Bi4SSe (space group P-3m1, #164), substitutional Cl on the S site, site fraction 1/6 by PBE+D3(BJ) → substitution energy -0.94 eV